Computed values

1. tetragonal ordered GaP0.4As0.4Sb0.2 in I-4m2: PET-OMAD-S (machine-learned potential) Voigt–Reuss–Hill shear modulus 37.07 GPa, Young's modulus E in the Hill approximation 93.60 GPa, C11 122.4 GPa, C12 27.75 GPa, C13 48.17 GPa, C33 98.70 GPa
2. trigonal ordered In0.5Al1.5NAs in P3m1: PET-OMAD-S (machine-learned potential) Voigt–Reuss–Hill shear modulus 34.17 GPa, Young's modulus E in the Hill approximation 91.62 GPa, C11 127.5 GPa, C12 79.59 GPa, C13 66.21 GPa, C33 191.5 GPa
3. tetragonal Sr2Ag2NiO2Se2 in I4/mmm: PET-OMat-S (machine-learned potential) Voigt–Reuss–Hill shear modulus 33.93 GPa, Young's modulus E in the Hill approximation 87.10 GPa, C11 126.2 GPa, C12 66.76 GPa, C13 44.01 GPa, C33 74.61 GPa
4. trigonal InAl2PN2 in P3m1: PET-MAD-S 1.6 (machine-learned potential) Voigt–Reuss–Hill shear modulus 53.75 GPa, Young's modulus E in the Hill approximation 141.3 GPa, C11 203.7 GPa, C12 77.44 GPa, C13 77.88 GPa, C33 280.1 GPa
5. cubic ordered Ta0.5Nb0.5V2 in F-43m: MACE-MPA-0 (machine-learned potential) Voigt–Reuss–Hill shear modulus 91.08 GPa, Young's modulus E in the Hill approximation 238.0 GPa, C11 323.1 GPa, C12 146.4 GPa, C44 92.93 GPa, Poisson's ratio (Hill) 0.307
6. BaLuO2Cl in P4mm: PET-MAD-S 1.6+D3(BJ) (machine-learned potential) Voigt–Reuss–Hill shear modulus 20.60 GPa, Young's modulus E in the Hill approximation 54.68 GPa, C11 98.06 GPa, C12 57.03 GPa, C13 37.23 GPa, C33 52.85 GPa
7. tetragonal La6InAgZn4 in I4/mmm: MACE-MPA-0 (machine-learned potential) Voigt–Reuss–Hill shear modulus 21.01 GPa, Young's modulus E in the Hill approximation 54.49 GPa, C11 78.21 GPa, C12 19.40 GPa, C13 36.61 GPa, C33 60.81 GPa
8. HgF2 in Fm-3m: PET-OMAD-S (machine-learned potential) Voigt–Reuss–Hill shear modulus 6.97 GPa, Young's modulus E in the Hill approximation 20.46 GPa, C11 143.8 GPa, C12 85.25 GPa, C44 1.00 GPa, Poisson's ratio (Hill) 0.468
9. monoclinic NiPdAg2O4 in P2/m: DFT-PBEsol Voigt–Reuss–Hill shear modulus 36.03 GPa, Young's modulus E in the Hill approximation 99.18 GPa, largest normal-mode wavenumber at the simulation cell's Brillouin-zone center 635.2 cm-1, Poisson's ratio (Hill) 0.377, speed of sound (longitudinal, polycrystalline) 4.938 km/s, aggregate shear-wave velocity VS 2.197 km/s
10. cubic Sr2AlVO6 in Fm-3m: PET-MAD-S 1.6 (machine-learned potential) Voigt–Reuss–Hill shear modulus 126.8 GPa, Young's modulus E in the Hill approximation 309.5 GPa, C11 317.1 GPa, C12 117.9 GPa, C44 149.1 GPa, Poisson's ratio (Hill) 0.220
11. cubic Co3PdMn4 in Im-3m: PET-OMat-S (machine-learned potential) Voigt–Reuss–Hill shear modulus 77.18 GPa, Young's modulus E in the Hill approximation 205.2 GPa, C11 262.7 GPa, C12 168.6 GPa, C44 107.5 GPa, Poisson's ratio (Hill) 0.329
12. Cu2CdSiSTe2Se in Cm: DFT-PBEsol Voigt–Reuss–Hill shear modulus 24.07 GPa, Young's modulus E in the Hill approximation 64.13 GPa, largest normal-mode wavenumber at the simulation cell's Brillouin-zone center 428.2 cm-1, energy relative to the composition-weighted average of Cu2CdSiSTe3 and Cu2CdSiSSe3 in their Cm forms 17.41 meV atom⁻¹, Poisson's ratio (Hill) 0.332, speed of sound (longitudinal, polycrystalline) 4.145 km/s
13. KSeAsS in Cc: PBE0 Voigt–Reuss–Hill shear modulus 3.86 GPa, Young's modulus E in the Hill approximation 10.35 GPa, Poisson's ratio (Hill) 0.340, speed of sound (longitudinal, polycrystalline) 2.372 km/s, aggregate shear-wave velocity VS 1.169 km/s, θD^el 121.8 K
14. rhombohedral YAgSSe in R-3m: PET-MAD-S 1.6 (machine-learned potential) Voigt–Reuss–Hill shear modulus 14.26 GPa, Young's modulus E in the Hill approximation 39.97 GPa, energy relative to the P21 phase 35.87 meV atom⁻¹, Poisson's ratio (Hill) 0.401, speed of sound (longitudinal, polycrystalline) 3.983 km/s, aggregate shear-wave velocity VS 1.618 km/s
15. orthorhombic InSbO3 in Pna21: SevenNet-l3i5 (machine-learned potential) Voigt–Reuss–Hill shear modulus 18.59 GPa, Young's modulus E in the Hill approximation 44.86 GPa, largest normal-mode wavenumber at the simulation cell's Brillouin-zone center 663.5 cm-1, Poisson's ratio (Hill) 0.207, speed of sound (longitudinal, polycrystalline) 3.155 km/s, aggregate shear-wave velocity VS 1.918 km/s
16. trigonal Ca2MnO3 in P-3m1: rigid-ion Morse (force field) Voigt–Reuss–Hill shear modulus 64.67 GPa, Young's modulus E in the Hill approximation 164.7 GPa, C11 195.2 GPa, C12 78.22 GPa, C13 86.84 GPa, C33 197.4 GPa
17. monoclinic ordered CdSiP1.5Sb0.5 in C2: PET-OMat-S (machine-learned potential) Voigt–Reuss–Hill shear modulus 33.52 GPa, Young's modulus E in the Hill approximation 85.52 GPa, Poisson's ratio (Hill) 0.276, speed of sound (longitudinal, polycrystalline) 4.998 km/s, aggregate shear-wave velocity VS 2.783 km/s, θD^el 320.9 K
18. hexagonal Pd3Pt3GeSi2 in P-6: SevenNet-0 (machine-learned potential) Voigt–Reuss–Hill shear modulus 23.56 GPa, Young's modulus E in the Hill approximation 67.57 GPa, C11 222.3 GPa, C12 174.1 GPa, C13 148.8 GPa, C33 178.5 GPa
19. PbSi2Ge3 in P3m1: PET-OMAD-S (machine-learned potential) Voigt–Reuss–Hill shear modulus 26.47 GPa, Young's modulus E in the Hill approximation 69.06 GPa, C11 94.45 GPa, C12 42.46 GPa, C13 34.97 GPa, C33 116.9 GPa
20. rhombohedral Hf4Pt3NiGe4 in R3m: PET-OMat-S (machine-learned potential) Voigt–Reuss–Hill shear modulus 62.09 GPa, Young's modulus E in the Hill approximation 163.2 GPa, C11 234.1 GPa, C12 109.4 GPa, C13 96.50 GPa, C33 246.2 GPa
21. rhombohedral FrRuF6 in R-3m: DFT-PBEsol Voigt–Reuss–Hill shear modulus 5.08 GPa, Young's modulus E in the Hill approximation 13.41 GPa, C11 22.71 GPa, C12 9.41 GPa, C13 5.36 GPa, C33 25.99 GPa
22. rhombohedral ordered In0.25Ga0.75P0.5Sb0.5 in R3m: PET-OMat-S (machine-learned potential) Voigt–Reuss–Hill shear modulus 26.17 GPa, Young's modulus E in the Hill approximation 66.71 GPa, C11 81.15 GPa, C12 29.09 GPa, C13 29.46 GPa, C33 109.0 GPa
23. MgYAu2Cd2 in P-3m1: PET-OMAD-S (machine-learned potential) Voigt–Reuss–Hill shear modulus 24.47 GPa, Young's modulus E in the Hill approximation 66.64 GPa, C11 143.5 GPa, C12 96.07 GPa, C13 44.17 GPa, C33 100.7 GPa
24. Cd2SnSiAs4 in I-42m: PET-MAD-S 1.6 (machine-learned potential) Voigt–Reuss–Hill shear modulus 28.01 GPa, Young's modulus E in the Hill approximation 72.33 GPa, C11 79.05 GPa, C12 44.87 GPa, C13 45.76 GPa, C33 88.87 GPa
25. tetragonal Ba4SrAu2S8 in I4/mmm: DFT-PBEsol Voigt–Reuss–Hill shear modulus 22.55 GPa, Young's modulus E in the Hill approximation 58.80 GPa, C11 76.74 GPa, C12 53.13 GPa, C13 25.11 GPa, C33 90.99 GPa
26. orthorhombic Ga3AlNP3 in Pmm2: GFN1-xTB (tight binding) Voigt–Reuss–Hill shear modulus 38.86 GPa, Young's modulus E in the Hill approximation 98.93 GPa, Poisson's ratio (Hill) 0.273, estimated Vickers hardness (empirical correlation) 5.867 GPa, speed of sound (longitudinal, polycrystalline) 5.875 km/s, aggregate shear-wave velocity VS 3.283 km/s
27. cubic ordered Ta0.75Nb0.25CoSi in P-43m: GAM Voigt–Reuss–Hill shear modulus 127.9 GPa, Young's modulus E in the Hill approximation 320.9 GPa, largest normal-mode wavenumber at the simulation cell's Brillouin-zone center 389.4 cm-1, energy relative to the composition-weighted average of NbCoSi and TaCoSi in their F-43m forms -0.205 meV atom⁻¹, Poisson's ratio (Hill) 0.255, speed of sound (longitudinal, polycrystalline) 6.415 km/s
28. tetragonal Na6S2Se in I4/mmm: PBEsol+U Voigt–Reuss–Hill shear modulus 17.27 GPa, Young's modulus E in the Hill approximation 42.97 GPa, C11 50.59 GPa, C12 17.22 GPa, C13 15.88 GPa
29. tetragonal VRhGa in I4mm: MACE-MPA-0 (machine-learned potential) Voigt–Reuss–Hill shear modulus 74.65 GPa, Young's modulus E in the Hill approximation 192.8 GPa, C11 264.6 GPa, C12 87.33 GPa, C13 120.1 GPa, C33 203.8 GPa
30. triclinic YLu5WO12 in P1: DFT-PBEsol Voigt–Reuss–Hill shear modulus 71.17 GPa, Young's modulus E in the Hill approximation 185.8 GPa, largest normal-mode wavenumber at the simulation cell's Brillouin-zone center 788.7 cm-1, energy relative to the composition-weighted average of Y6WO12 and Lu6WO12 in their R-3 forms 0.641 meV atom⁻¹, Poisson's ratio (Hill) 0.305, speed of sound (longitudinal, polycrystalline) 5.257 km/s
31. trigonal Na2ZrAs2 in P-3m1: PET-OMat-S (machine-learned potential) Voigt–Reuss–Hill shear modulus 21.80 GPa, Young's modulus E in the Hill approximation 52.92 GPa, C11 78.03 GPa, C12 27.81 GPa, C13 21.31 GPa, C33 26.50 GPa
32. rhombohedral ordered Zn0.5Hg0.5TiO3 in R3: MACE-MPA-0 (machine-learned potential) Voigt–Reuss–Hill shear modulus 27.68 GPa, Young's modulus E in the Hill approximation 78.13 GPa, largest normal-mode wavenumber at the simulation cell's Brillouin-zone center 660.5 cm-1, Poisson's ratio (Hill) 0.412, speed of sound (longitudinal, polycrystalline) 5.312 km/s, aggregate shear-wave velocity VS 2.059 km/s